DFT results

the reaction cyclo[C(CH2CH3)(O)CHCHCHCH]* → (EtCp)* + O* on Ir(111) / r2SCAN+rVV10//rev-vdW-DF2 (remark: the same calculation in rev-vdW-DF2 missed its lab check) / Ea from the adsorbed reactant 0.90 eV
loss of one Br atom from adsorbed SiBrN(CH3)2 to the surface, forming SiN(CH3)2* and Br*, on Si-terminated NbSi2(10-12) / RPBE//rev-vdW-DF2 / Ea from the adsorbed reactant 0.47 eV
reaction Rh(hfac)(CO)2* → Rh(CF3C(O)CC(CF3)O)(CO)2* + H* on Rh(111), hfac: hexafluoroacetylacetonate / rev-vdW-DF2 (remark: this method missed its lab check) / Ea from the adsorbed reactant 1.36 eV / apparent activation barrier, referenced to the gas-phase reactant -2.02 eV
surface reaction CH3CHNCH3* → CH3CNCH3* + H* on the Si-terminated IrSi(011) surface (axes b < a < c) / RPBE//rev-vdW-DF2 / Ea from the adsorbed reactant 0.53 eV / apparent activation barrier, referenced to the gas-phase reactant -0.19 eV
reaction N2* → 2 N* on Si/Ti-terminated C54-TiSi2(131) (axes a < b < c) / r2SCAN+rVV10//rev-vdW-DF2 (remark: the same calculation in rev-vdW-DF2 missed its lab check) / Ea from the adsorbed reactant 0.65 eV / apparent activation barrier, referenced to the gas-phase reactant -0.14 eV
the reaction CH2NH* → CHNH* + H* on Ru(10-11) / r2SCAN+rVV10//rev-vdW-DF2 (remark: the same calculation in rev-vdW-DF2 missed its lab check) / Ea from the adsorbed reactant 0.11 eV / apparent activation barrier, referenced to the gas-phase reactant -2.59 eV
Al(C2H5)Cl* → AlCl* + C2H5* on Al-terminated γ-TiAl(110) / r2SCAN+rVV10//rev-vdW-DF2 (remark: the same calculation in rev-vdW-DF2 missed its lab check; the slab's lower magnetic state isn't used; the top lies below the separated reactants or products) / Ea from the adsorbed reactant 0.37 eV
reaction SiH2* → SiH* + H* on Si-terminated ZrSi2(021) (axes c < a < b) / optB88-vdW//rev-vdW-DF2 (remark: the same calculation in rev-vdW-DF2 missed its lab check) / Ea from the adsorbed reactant 0.30 eV
HfNBr* → HfN* + Br* on the Hf/N-terminated HfN(100) surface / rev-vdW-DF2 (remark: this method missed its lab check; the program warned about an electronic state) / Ea from the adsorbed reactant 0.52 eV
CH3NCH2* → CH3NCH* + H* step on ruthenium/silicon-terminated CsCl-type RuSi(110) / rev-vdW-DF2 (remark: this method missed its lab check) / Ea from the adsorbed reactant 0.59 eV / apparent activation barrier, referenced to the gas-phase reactant -0.68 eV
transfer of one nitrogen atom from adsorbed MoN(PF3)2 to the Mo/N-terminated β-Mo2N(001) surface to leave adsorbed Mo(PF3)2 / rev-vdW-DF2 (remark: this method missed its lab check) / Ea from the adsorbed reactant 0.46 eV
loss of one H atom from adsorbed CH3NCH2 to the surface, forming CH2NCH2* and H*, on Si-terminated NiSi2(111) / rev-vdW-DF2 (remark: this method missed its lab check) / Ea from the adsorbed reactant 0.78 eV / apparent activation barrier, referenced to the gas-phase reactant -0.58 eV
the reaction MoOF* → MoF* + O* on Mo(110) precovered with 7.1 N per nm², 1.12 nm² cell / r2SCAN+rVV10//rev-vdW-DF2 (remark: the same calculation in rev-vdW-DF2 missed its lab check on clean surfaces' barriers; the layer rearranges into a higher form than its reference, and a lower one may exist; the barrier may be too high, as the path starts above the reactants' lowest state; the saddle has no imaginary mode on a rigid slab) / Ea from the adsorbed reactant 0.37 eV / reverse activation energy relative to the separately adsorbed products 0.96 eV
P2* → 2 P* on Si-terminated tetragonal MoSi2(112) / rev-vdW-DF2 (remark: this method missed its lab check; the surface itself rearranges) / Ea from the adsorbed reactant 0.36 eV
loss of one Cl atom from adsorbed SiCl3I to the surface, forming SiCl2I* and Cl*, on Si-terminated TaSi2(10-12) / r2SCAN+rVV10//rev-vdW-DF2 (remark: the same calculation in rev-vdW-DF2 missed its lab check) / Ea from the adsorbed reactant 0.50 eV / apparent activation barrier, referenced to the gas-phase reactant 0.00 eV
decomposition SiH2I* → SiH2* + I* over MnP-structured RhSi (011), Si termination, axes b < a < c / RPBE//rev-vdW-DF2 (remark: the top lies below the separated reactants or products) / Ea from the adsorbed reactant 0.10 eV
the reaction CH2N* → HCN* + H* on Al/Rh-terminated RhAl(110) / optB88-vdW//rev-vdW-DF2 (remark: the same calculation in rev-vdW-DF2 missed its lab check) / Ea from the adsorbed reactant 1.16 eV
decomposition of adsorbed Ir(CH2CHCH2)3 to adsorbed Ir(CH2CHCH2)2 and adsorbed CH2CHCH2 on Al/Ir-terminated IrAl(110) / rev-vdW-DF2 (remark: this method missed its lab check; only an estimate, as no saddle converged) / Ea from the adsorbed reactant 0.74 eV / apparent activation barrier, referenced to the gas-phase reactant 0.01 eV
the reaction NiCp(NO)* → Ni(NO)* + (Cp)* on Ni/Si-terminated NiSi(111) / r2SCAN+rVV10//rev-vdW-DF2 (remark: the same calculation in rev-vdW-DF2 missed its lab check; DFT didn't follow the whole path) / Ea from the adsorbed reactant 1.25 eV / apparent activation barrier, referenced to the gas-phase reactant -2.02 eV
the reaction Si2Cl6* → 2 SiCl3* on Si-terminated PtSi(011) (axes b < a < c) / r2SCAN+rVV10//rev-vdW-DF2 (remark: the same calculation in rev-vdW-DF2 missed its lab check; DFT didn't follow the whole path) / Ea from the adsorbed reactant 0.43 eV / apparent activation barrier, referenced to the gas-phase reactant -0.14 eV
the reaction SiBr3CH3* → SiBr3* + CH3* on W(110) / RPBE//rev-vdW-DF2 (remark: the path may rise further; only an estimate, as no saddle converged; further bonds break past the saddle; the reactant is unbound in this method, so this means little; the top lies below the separated reactants or products) / Ea from the adsorbed reactant -0.03 eV
reaction CH* → C* + H* on N-terminated ε-TaN(10-11) / optB88-vdW//rev-vdW-DF2 (remark: the same calculation in rev-vdW-DF2 missed its lab check) / Ea from the adsorbed reactant 1.89 eV
the reaction Ni(acac)2* → Ni(acac)* + acac* on Al/Ni-terminated NiAl(110) precovered with 12.2 Al per nm², 1.64 nm² cell, acac: acetylacetonate / r2SCAN+rVV10//rev-vdW-DF2 (remark: the same calculation in rev-vdW-DF2 missed its lab check on clean surfaces' barriers; an adsorbed state may be short-lived; the barrier may be far too high, as the path may not begin at the reactant's lowest pose; the saddle has no imaginary mode on a rigid slab; the saddle is mainly another motion than the bond's breaking) / Ea from the adsorbed reactant 0.14 eV
reaction Me-amd* → CH3NC(CH3)NCH2* + H* on Al-terminated RuAl(100), Me-amd: N,N'-dimethylacetamidinate / rev-vdW-DF2 (remark: this method missed its lab check) / Ea from the adsorbed reactant 1.59 eV